DFT results

inverse spinel dizinc stannate (Imma, no. 74), interstitial P atom (P_{i}) / a hydrogen-like model (on r2SCAN's band mass) (remark: a hydrogen-like estimate) / EC − ED: 0.03 eV
Si19Te8 (R3c, no. 161), Bi at the Si position (Bi_{Si}) / a hydrogen-like model (on r2SCAN's band mass) (remark: a hydrogen-like estimate) / EC − ED: 0.00 eV / min(ET − EV, EC − ET) for the deepest defect level: 0.00 eV
cubic aluminium phosphide, Cu at the Al position (Cu_{Al}) / r2SCAN, against HSE06's band edges / EC − ED: 2.03 eV / peak emission energy Eem of the defect: 0.50 eV / classical carrier capture barrier ΔEb: 0.39 eV
Al2AsP (P-4m2, no. 115), interstitial Ni atom (Ni_{i}) / r2SCAN, against HSE06's band edges / EC − ED: 1.29 eV / min(ET − EV, EC − ET) for the deepest defect level: 0.63 eV
Al22Mg7O40 (Cm, no. 8), interstitial Br atom (Br_{i}) / r2SCAN, against HSE06's band edges / EC − ED: 3.16 eV / EA − EV: 2.72 eV / min(ET − EV, EC − ET) for the deepest defect level: 2.72 eV
lanthanum gallium garnet (Ia-3d, no. 230), Pd at the Ga position (Pd_{Ga}) / r2SCAN, against HSE06's band edges / EC − ED: 2.25 eV / EA − EV: 3.39 eV / min(ET − EV, EC − ET) for the deepest defect level: 2.25 eV
In3BiS4 (Cc, no. 9), interstitial Au atom (Au_{i}) / a hydrogen-like model (on r2SCAN+rVV10's band mass) (remark: a hydrogen-like estimate) / EC − ED: 0.01 eV
CdAg2SiTeSe3 (Cm, no. 8), Co at the Si position (Co_{Si}) / r2SCAN+rVV10, against HSE06's band edges / EC − ED: 1.11 eV / EA − EV: 0.43 eV / min(ET − EV, EC − ET) for the deepest defect level: 0.43 eV
MgB9N (R-3m, no. 166), C at the N position (C_{N}) / r2SCAN, against HSE06's band edges / EC − ED: 1.90 eV / min(ET − EV, EC − ET) for the deepest defect level: 0.72 eV / EA − EV: 1.65 eV / classical carrier capture barrier ΔEb: 0.98 eV / peak position of the acceptor luminescence band: 1.25 eV
Ca2Hf3O8 (C2/m), interstitial Ag / r2SCAN, against HSE06's band edges / EC − ED: 1.17 eV / EA − EV: 4.66 eV / min(ET − EV, EC − ET) for the deepest defect level: 1.49 eV
AlIn2P3 (I-4m2, no. 119), Pd at the In position (Pd_{In}) / r2SCAN, against HSE06's band edges / EC − ED: 1.62 eV / EA − EV: 0.88 eV / min(ET − EV, EC − ET) for the deepest defect level: 0.88 eV
AsIO5 (Cc, no. 9), N at the O position (N_{O}) / r2SCAN, against HSE06's band edges / EC − ED: 2.04 eV / min(ET − EV, EC − ET) for the deepest defect level: 1.92 eV / dopant acceptor level above the VBM: 1.92 eV